Simulation summary

Compound; Symmetry; Functional; Result
intermetallic Au5AlSn4; #2; DFT-r2SCAN; resistivity times mean free path along worst axis 12.7 ×10⁻¹⁶ Ω m²
intermetallic W8Cr; #139; DFT-r2SCAN; resistivity times mean free path along worst axis 10.3 ×10⁻¹⁶ Ω m²
intermetallic RuCu2Zn8; #12; DFT-r2SCAN; "resistivity times mean free path along worst axis 20.4 ×10⁻¹⁶ Ω m²; spin polarisation of current 21 %"
intermetallic SrRhPtGa2; #119; DFT-r2SCAN; resistivity times mean free path along worst axis 20.7 ×10⁻¹⁶ Ω m²
intermetallic V7Ru5; #65; DFT-r2SCAN; "resistivity times mean free path along worst axis 10.6 ×10⁻¹⁶ Ω m²; spin polarisation of current 6 %"
nickel sulfide Ni5S4; #121; DFT-r2SCAN; "resistivity times mean free path along worst axis 15.6 ×10⁻¹⁶ Ω m²; spin polarisation of current 0.0 %"
Cu10Si3; P63/m; DFT-r2SCAN; resistivity times mean free path along worst axis 13.3 ×10⁻¹⁶ Ω m²
intermetallic NiIrGa; #8; DFT-r2SCAN; "resistivity times mean free path along worst axis 18.8 ×10⁻¹⁶ Ω m²; spin polarisation of current 63 %"
magnesium rhodium silicide Mg3Rh4Si; #166; DFT-r2SCAN; resistivity times mean free path along worst axis 13.3 ×10⁻¹⁶ Ω m²
LaRhCuSn2; P4/nmm; DFT-r2SCAN; resistivity times mean free path along worst axis 20.2 ×10⁻¹⁶ Ω m²
WRh3Zn2; P4/mmm; DFT-r2SCAN; resistivity times mean free path along worst axis 15.4 ×10⁻¹⁶ Ω m²
intermetallic YbMg2Cu9; #194; DFT-r2SCAN; resistivity times mean free path along worst axis 17.9 ×10⁻¹⁶ Ω m²